## tetragonal GaNiMo [I4mm], cell parameters taken from TaNiGa
r²SCAN results
resistivity times mean free path, ρλ (in the basal plane): 8.974 10⁻¹⁶ Ω m²
resistivity times mean free path, ρλ (along c): 15.00 10⁻¹⁶ Ω m²

## tetragonal CuNiRhTa [I4̄m2]
r²SCAN results
resistivity times mean free path, ρλ (in the basal plane): 14.99 10⁻¹⁶ Ω m²
resistivity times mean free path, ρλ (along c): 7.740 10⁻¹⁶ Ω m²

## tetragonal Cu₂SrGeSi [I4mm]
PBEsol results
resistivity times mean free path, ρλ (in the basal plane): 14.04 10⁻¹⁶ Ω m²
resistivity times mean free path, ρλ (along c): 9.965 10⁻¹⁶ Ω m²
Poisson's ratio (Hill average): 0.252
longitudinal speed of sound in a polycrystal: 5.140 km/s
transverse speed of sound in a polycrystal: 2.961 km/s
elastic Debye temperature: 378.0 K

## tetragonal CuZnV₂ [P4mm]
r²SCAN results
resistivity times mean free path, ρλ (in the basal plane): 5.724 10⁻¹⁶ Ω m²
resistivity times mean free path, ρλ (along c): 23.57 10⁻¹⁶ Ω m²

## tetragonal Ag₂ZnPt [P4mm], cell parameters taken from PtAuAg₂
PBEsol results
resistivity times mean free path, ρλ (in the basal plane): 9.674 10⁻¹⁶ Ω m²
resistivity times mean free path, ρλ (along c): 10.89 10⁻¹⁶ Ω m²

## rhombohedral ordered NbAs₀.₅P₀.₅ [R3m]
PBEsol results
resistivity times mean free path, ρλ (in the basal plane): 10.47 10⁻¹⁶ Ω m²
Poisson's ratio (Hill average): 0.316
longitudinal speed of sound in a polycrystal: 6.086 km/s
transverse speed of sound in a polycrystal: 3.159 km/s
elastic Debye temperature: 412.4 K

## Hf2NbGa [P4/mmm]
PBEsol results
resistivity times mean free path, ρλ (in the basal plane): 7.296 10⁻¹⁶ Ω m²
Poisson's ratio (Hill average): 0.336
longitudinal speed of sound in a polycrystal: 4.077 km/s
transverse speed of sound in a polycrystal: 2.027 km/s
elastic Debye temperature: 255.8 K

## trigonal Al₂TiSi₂ [P3̄m1]
PBEsol results
resistivity times mean free path, ρλ (in the basal plane): 37.85 10⁻¹⁶ Ω m²
Poisson's ratio (Hill average): 0.312
longitudinal speed of sound in a polycrystal: 7.030 km/s
transverse speed of sound in a polycrystal: 3.673 km/s
elastic Debye temperature: 479.3 K

## tetragonal CdZr₂ [I4/mmm]
PBEsol results
resistivity times mean free path, ρλ (in the basal plane): 12.13 10⁻¹⁶ Ω m²
resistivity times mean free path, ρλ (along c): 15.27 10⁻¹⁶ Ω m²

## rhombohedral columbium [R3̄m]
PBEsol results
resistivity times mean free path, ρλ (in the basal plane): 3.866 10⁻¹⁶ Ω m²
resistivity times mean free path, ρλ (along c): 3.701 10⁻¹⁶ Ω m²

## tetragonal Mo₃Ge [P4/mmm]
PBEsol results
resistivity times mean free path, ρλ (in the basal plane): 6.319 10⁻¹⁶ Ω m²
resistivity times mean free path, ρλ (along c): 5.521 10⁻¹⁶ Ω m²

## tetragonal Pt₃Nb [P4/mmm]
r²SCAN results
resistivity times mean free path, ρλ (in the basal plane): 5.229 10⁻¹⁶ Ω m²
resistivity times mean free path, ρλ (along c): 12.32 10⁻¹⁶ Ω m²

## hexagonal SnCuBa [P6̄m2]
r²SCAN results
resistivity times mean free path, ρλ (in the basal plane): 13.44 10⁻¹⁶ Ω m²
resistivity times mean free path, ρλ (along c): 86.62 10⁻¹⁶ Ω m²

## trigonal Pt₂InTe₃ [P3̄m1]
PBEsol results
resistivity times mean free path, ρλ (in the basal plane): 11.80 10⁻¹⁶ Ω m²
resistivity times mean free path, ρλ (along c): 15.12 10⁻¹⁶ Ω m²
Poisson's ratio (Hill average): 0.319
longitudinal speed of sound in a polycrystal: 3.295 km/s
transverse speed of sound in a polycrystal: 1.700 km/s
elastic Debye temperature: 197.7 K

## Mo2Ge [P-3m1]
PBEsol results
resistivity times mean free path, ρλ (in the basal plane): 6.671 10⁻¹⁶ Ω m²
resistivity times mean free path, ρλ (along c): 5.205 10⁻¹⁶ Ω m²

## rhombohedral GaLa₂Se [R3̄m]
PBEsol results
resistivity times mean free path, ρλ (in the basal plane): 19.40 10⁻¹⁶ Ω m²
resistivity times mean free path, ρλ (along c): 37.29 10⁻¹⁶ Ω m²
Poisson's ratio (Hill average): 0.306
longitudinal speed of sound in a polycrystal: 3.992 km/s
transverse speed of sound in a polycrystal: 2.112 km/s
elastic Debye temperature: 229.7 K

## tetragonal ZnAuTi₄ [P4/mmm]
PBEsol results
resistivity times mean free path, ρλ (in the basal plane): 14.35 10⁻¹⁶ Ω m²
resistivity times mean free path, ρλ (along c): 18.20 10⁻¹⁶ Ω m²
Poisson's ratio (Hill average): 0.308
longitudinal speed of sound in a polycrystal: 5.263 km/s
transverse speed of sound in a polycrystal: 2.774 km/s
elastic Debye temperature: 365.6 K

## Sc2InN [R-3m]
r²SCAN+D3(BJ)-ATM results
resistivity times mean free path, ρλ (in the basal plane): 10.49 10⁻¹⁶ Ω m²
resistivity times mean free path, ρλ (along c): 27.01 10⁻¹⁶ Ω m²

## Ba4AgZn [P4/mmm]
PBEsol results
resistivity times mean free path, ρλ (in the basal plane): 15.99 10⁻¹⁶ Ω m²
resistivity times mean free path, ρλ (along c): 29.50 10⁻¹⁶ Ω m²
Poisson's ratio (Hill average): 0.236
longitudinal speed of sound in a polycrystal: 2.466 km/s
transverse speed of sound in a polycrystal: 1.451 km/s
elastic Debye temperature: 139.7 K

## rhombohedral TiZrNSe [R3m], cell parameters taken from ZrTiCSe
r²SCAN results
resistivity times mean free path, ρλ (in the basal plane): 12.37 10⁻¹⁶ Ω m²
resistivity times mean free path, ρλ (along c): 13.21 10⁻¹⁶ Ω m²

## WAg2Cu [I4/mmm]
r²SCAN results
resistivity times mean free path, ρλ (in the basal plane): 12.17 10⁻¹⁶ Ω m²
resistivity times mean free path, ρλ (along c): 14.89 10⁻¹⁶ Ω m²

## rock-salt lanthanum monoxide [Fm3̄m], (001) biaxial strain, ε = +1.5%
r²SCAN results
resistivity times mean free path, ρλ (in the basal plane): 8.959 10⁻¹⁶ Ω m²
resistivity times mean free path, ρλ (along c): 8.666 10⁻¹⁶ Ω m²
energy relative to the unstrained cell: 6.582 meV/atom
mean in-plane stress, positive in tension: 3.949 GPa

## tetragonal Al₂AgLi [P4/mmm]
r²SCAN results
resistivity times mean free path, ρλ (in the basal plane): 11.30 10⁻¹⁶ Ω m²
resistivity times mean free path, ρλ (along c): 17.78 10⁻¹⁶ Ω m²

## rhombohedral GaAuMgSr [R3m]
PBEsol results
resistivity times mean free path, ρλ (in the basal plane): 13.46 10⁻¹⁶ Ω m²
resistivity times mean free path, ρλ (along c): 30.75 10⁻¹⁶ Ω m²
Poisson's ratio (Hill average): 0.262
longitudinal speed of sound in a polycrystal: 3.234 km/s
transverse speed of sound in a polycrystal: 1.837 km/s
elastic Debye temperature: 208.2 K